DFT results

MgO(111) (hydroxylated, bridging OH: 13.1 nm⁻²), surface Mg atom (bonded to 5 O, and to F of the adsorbate; 1.1 Å below the adsorbate-free surface's top heavy atom; one of 3 alike) beside reacted HF (split into F (on Mg) and H2O (with OH from the slab, with no bond to the surface)), surface concentration Γ = 1.09 nm⁻² / HSE06 ΔSCF on r²SCAN+rVV10 geometries (remark: its lab check passed, but had no case like this; its calibration, in a metal, may not carry over; other products may be lower) / Mg 2p3/2 XPS binding energy referred to the vacuum level of the surface before adsorption and calibrated to a single measured peak: 51.87 eV